According to PBEsol on HSE06 geometries, the model's 5 O atoms bonded to one Hf and one Si in the amorphous SiO2 on the channel's upper face in a stack of La-doped HfO2/SiO2 on Si(001) (remark: atoms' shifts narrowly missed their lab check; one small model of the interface) has a mean initial-state O 1s binding-energy shift (relative to the mean line inside the amorphous SiO2 on the channel's upper face) of -0.75 eV, a lowest initial-state O 1s binding-energy shift (relative to the mean line inside the amorphous SiO2 on the channel's upper face) of -1.04 eV and a highest initial-state O 1s binding-energy shift (relative to the mean line inside the amorphous SiO2 on the channel's upper face) of -0.41 eV.